Task: estimate the DFT-r2SCAN result for Y6MoO12 (R-3).
Answer: shear elastic modulus 71.3 GPa, elastic modulus 185 GPa, Poisson's ratio σ 0.30, density 5.33 g cm⁻³, B 155 GPa and universal elastic anisotropy index 0.21

Task: estimate the DFT-r2SCAN result for Hf3Ti3In2 (Pmmm).
Answer: elastic constant C11 141 GPa, elastic constant C12 82.1 GPa, elastic constant C13 85.3 GPa, elastic constant C22 140 GPa, elastic constant C23 75.9 GPa and elastic constant C33 142 GPa

Task: estimate the DFT-r2SCAN result for Ca2Pt3AlSi4 (P-4m2).
Answer: ε2 at 3 eV excluding the intraband (Drude) term 9.2 and ε2 at 5 eV excluding the intraband (Drude) term 7.5

Task: estimate the DFT-r2SCAN result for HoPtBi (F-43m).
Answer: real permittivity ε′ at 633 nm 18 and absorptive part ε2 of the complex permittivity for 633 nm light 19

Q: What does DFT-r2SCAN give for Sr2MgAl (P4/mmm)?
A: The reflectivity at 450 nm is 58 %, the reflectivity at 550 nm is 61 %, the reflectivity at 633 nm is 61 % and the reflectivity at 650 nm is 60 %.

Task: estimate the DFT-r2SCAN result for FeCo3 (P63/mmc).
Answer: magnetic polarization J 2.16 T and degree of spin polarisation at the Fermi energy -78 %

Task: estimate the r²SCAN+rVV10 result for Sn5AsTe4 (I4/mmm).
Answer: plasma frequency ωp 3.31 eV, root-mean-square Fermi velocity 5.99 ×10⁵ m/s, ρ0 × λ 28.1 ×10⁻¹⁶ Ω m², minimum unscreened plasma frequency 2.56 eV, ωp,max 3.63 eV and best-axis ρλ 23.8 ×10⁻¹⁶ Ω m²

Q: What does DFT-r2SCAN give for CaYIn2 (P4/mmm)?
A: The principal EFG component Vzz at the Ca site is 0.68 ×10²¹ V/m², the EFG asymmetry parameter η at the Ca site is 0.00, the magnitude of CQ(Ca) is 0.666 MHz, the Ca NQR frequency ν_NQR (highest line) is 0.143 MHz, the principal EFG component Vzz at the Y site is -1.98 ×10²¹ V/m² and the EFG asymmetry parameter η at the Y site is 0.00.